{"formula": "Mg2InSn3", "sg": "Cmmm", "xc": "DFT-r2SCAN", "magnetic moment per atom [μB per atom]": 0.00}
{"formula": "ScPd5Te", "sg": "P4/mmm, tetragonal", "xc": "DFT-r2SCAN", "D_calc [g/cm3]": 9.58, "decomposition energy ΔEd (compound minus competing phases) [meV per atom]": 17, "energy of cohesion [eV per atom]": 4.47, "N(EF) [per eV per atom]": 0.47}
{"formula": "ZnBeSe2", "sg": "I-42d", "xc": "TASK", "calculated difference between the minimum direct gap and the fundamental gap with the TASK functional [eV]": 0.00}
{"formula": "AgAl3As2Te2", "sg": "P-4m2", "xc": "DD-r2SCANH with spin-orbit coupling", "DD-r²SCANH Eg(min. direct) − Eg(fundamental) [eV]": 0.04}
{"formula": "MgZrAg", "sg": "P4/nmm, tetragonal", "xc": "DFT-r2SCAN", "line resistivity at 8 nm linewidth and 300 K (square cross-section, r2SCAN with any spin-orbit coupling correction) [μΩ·cm]": 19.7, "Drude relaxation time at 300 K (r2SCAN, with any spin-orbit correction) [fs]": 20.6, "electrical resistivity due to phonon scattering at 77 K in the Ziman approximation, using r2SCAN with any correction for spin-orbit interaction [μΩ·cm]": 1.87, "plasma frequency (r2SCAN, with any SOC correction) [eV]": 4.78, "(1/ρ)(dρ/dT) of the phonon-limited resistivity at 300 K in r2SCAN with any SOC correction [% per K]": 0.356, "ρ_max/ρ_min over directions (r2SCAN, SOC-corrected where applicable)": 1.48}
{"formula": "NbI4 (niobium tetraiodide)", "sg": "Cmc2_1, orthorhombic", "case": "(010) face", "xc": "r2SCAN+rVV10", "specific surface energy [J/m^2]": 0.17}
{"formula": "Sc5AsSe4", "sg": "Immm, orthorhombic", "xc": "DFT-r2SCAN", "bulk modulus K [GPa]": 88}
{"formula": "ScTi4N5", "sg": "Immm", "xc": "r2SCAN, harmonic", "softest optical mode frequency at the Γ point (r2SCAN, negative for an unstable mode) [cm-1]": 164, "largest vibrational wavenumber at the Brillouin-zone centre (r2SCAN, LO shift omitted) [cm-1]": 619, "minimum r2SCAN phonon frequency at cell-doubling zone-boundary points (negative if imaginary) [cm-1]": 94, "r2SCAN imaginary soft-mode frequency (most negative value, 0 if none) [cm-1]": 0, "ω_max (r2SCAN) [cm-1]": 668, "average phonon frequency (r2SCAN) [cm-1]": 394}
{"formula": "RaGeO3", "sg": "R-3m, rhombohedral", "xc": "DFT-r2SCAN", "D_calc [g/cm3]": 8.38, "decomposition energy ΔEd (compound minus competing phases) [meV per atom]": 114, "energy of cohesion [eV per atom]": 5.10}
{"formula": "Y8TiN6", "sg": "R-3, rhombohedral", "case": "(2-1-19) face", "xc": "DFT-r2SCAN", "specific surface energy [J/m^2]": 1.10}
{"formula": "CaVO2", "sg": "R-3m, rhombohedral", "case": "temperature: 300, mass of: Ca, mass: 6.9", "xc": "Boltzmann equation in the hybrid HSE06, with Ca's mass set to 6.9", "remark": "without scattering by spins", "orientationally averaged κph at T = 300 K from the BTE with HSE06 force constants and an artificial mass for one element [W/m·K]": 27.82, "largest principal value of the HSE06 BTE lattice thermal conductivity tensor at 300 K after mass substitution on one element [W/m·K]": 29.65, "smallest principal value of the HSE06 BTE lattice thermal conductivity tensor at 300 K with the mass of one element artificially altered [W/m·K]": 24.15, "κL,max/κL,min at 300 K (HSE06 phonon BTE, mass of one element altered)": 1.23, "average isotopically pure lattice thermal conductivity at 300 K (BTE, HSE06, atomic mass of one element changed) [W/m·K]": 27.91, "a-axis phonon thermal conductivity κph at T = 300 K from HSE06 Boltzmann transport with one element's mass artificially changed [W/m·K]": 29.65}
{"formula": "Nd3BiO6", "sg": "R-3, rhombohedral", "xc": "DFT-r2SCAN", "remark": "4f moments left out", "magnetic moment per atom [μB per atom]": 0.00}
{"formula": "Ba3Ti3O6(BO3)2", "sg": "P31m, trigonal", "xc": "DFT-HSE06", "calculated band gap [eV]": 4.15}
{"formula": "Re12Os17", "sg": "I-43m, cubic", "xc": "DFT-r2SCAN", "D_calc [g/cm3]": 21.27, "decomposition energy ΔEd (compound minus competing phases) [meV per atom]": 298, "energy of cohesion [eV per atom]": 7.68, "N(EF) [per eV per atom]": 0.93}
{"formula": "ScMnSi", "sg": "P-62m", "measured": "density 4.44 g/cm³ (Fe2P type, X-ray density, X-ray diffraction)", "xc": "DFT-r2SCAN", "D_calc [g/cm3]": 4.30, "decomposition energy ΔEd (compound minus competing phases) [meV per atom]": 8, "energy of cohesion [eV per atom]": 4.65, "N(EF) [per eV per atom]": 0.56}
{"formula": "calcite-type VBO3", "sg": "R-3c", "xc": "Boltzmann equation in the hybrid HSE06", "relative coherence contribution to the lattice thermal conductivity at 300 K (BTE, HSE06) [%]": 0.83, "average phonon broadening relative to mode frequency at 300 K from the BTE with the HSE06 hybrid functional [%]": 0.57}
{"formula": "AgCdAlTe3", "sg": "C222, orthorhombic", "xc": "r2SCANh", "atomic volume [Å³/atom]": 32.0}
{"formula": "ordered Sc1.5Al0.5N", "sg": "Cmcm, orthorhombic", "xc": "DFT-r2SCAN", "remark": "the magnetic order is undecided", "maximum local magnetic moment [μ_B]": 0.09, "saturation magnetisation μ_0M_s [T]": 0.06, "magnitude of the spin polarisation P at the Fermi energy [%]": 17}
{"formula": "In5Se8", "sg": "F-43m, cubic", "xc": "DFT-r2SCAN", "remark": "the magnetic order is undecided", "maximum local magnetic moment [μ_B]": 0.11, "saturation magnetisation μ_0M_s [T]": 0.03, "magnitude of the spin polarisation P at the Fermi energy [%]": 40, "min(E_non-FM) − EFM [meV per magnetic atom]": 1}
{"formula": "Y6IrO12", "sg": "R-3, rhombohedral", "xc": "DFT-r2SCAN", "D_calc [g/cm3]": 5.94, "decomposition energy ΔEd (compound minus competing phases) [meV per atom]": -24, "energy of cohesion [eV per atom]": 6.71}
{"formula": "Cu2ZnSiSeS3", "sg": "Cm, monoclinic", "case": "(010) face", "xc": "DFT-r2SCAN", "specific surface energy [J/m^2]": 0.61}
{"formula": "InTi3Se6", "sg": "P-3m1, trigonal", "case": "(0001) face", "xc": "r2SCAN+rVV10", "specific surface energy [J/m^2]": 0.19}
{"formula": "Sb3Te2", "sg": "R-3m, rhombohedral", "xc": "G0W0@r2SCAN", "τe at 2 eV (G₀W₀) [fs]": 13.0, "hot-electron inelastic mean free path at 2 eV calculated with G0W0 [nm]": 10.7, "hot-electron inelastic mean free path at 5 eV calculated with G0W0 [nm]": 2.0, "G0W0 hole lifetime at 2 eV [fs]": 5.0, "hole λ_inel (2 eV, G₀W₀) [nm]": 3.6}
{"formula": "Hf2ZrO", "sg": "Cc, monoclinic", "xc": "DFT (LDA)", "magnetic moment per atom [μB per atom]": 0.00}